According to DFT-PBEsol, Mn₄GaAlB₄ in Cmmm has an atomic volume of 8.9 Å³ per atom. According to MACE-MPA-0 (machine-learned potential), MnFePd6 in P4/mmm has an atomic volume of 15.1 Å³ per atom.